r2SCAN meta-GGA gives Zn6Fe in Fm-3m (FM) a net magnetic moment μ of 0.21 Bohr magnetons per atom.